Simulation summary

## KBaTa2O6 (Fm-3m)
DFT-r2SCAN results
heat of formation: -3.1 eV/atom

## Ba₂InSbO₆ (P4/mmm, #123)
DFT-PBEsol results
heat of formation: -2.2 eV/atom

## Fe₆CGe₂ (P6̄2m, #189)
DFT-PBEsol results
heat of formation: -0.1 eV/atom

## Sr₄BaO₅ (I4/m, #87)
AM05 results
remark: doubtful: it includes the strain energy of another functional's geometry
heat of formation: -2.6 eV/atom

## In₂SnAs (P6₃/mmc, #194)
MACE-MPA-0 (machine-learned potential) results
heat of formation: 0.0 eV/atom

## Pb₂H₂Cl₄ (P2₁/c, #14)
rVV10 results
heat of formation: -0.7 eV/atom

## Ni₂CoAl₄ (R3̄m, #166)
MACE-MPA-0 (machine-learned potential) results
remark: doubtful: it relaxed to a cell whose proportions differ from the given one's by over 8%
heat of formation: -0.2 eV/atom

## As2SbTe3 (P-3m1)
SevenNet-0 (machine-learned potential) results
remark: doubtful: it includes the strain energy of another functional's geometry
heat of formation: 0.0 eV/atom

## Y₃O (P6₃22, #182)
DFT-PBEsol results
heat of formation: -1.5 eV/atom

## TaPd₇ (Fm3̄m, #225)
PET-OMat-S (machine-learned potential) results
heat of formation: -0.3 eV/atom

## NbWRu2Ni4Si10 (C2)
DFT-r2SCAN results
heat of formation: -0.3 eV/atom

## Ni₅Al₆ (Immm, #71)
DFT-r2SCAN results
heat of formation: -0.7 eV/atom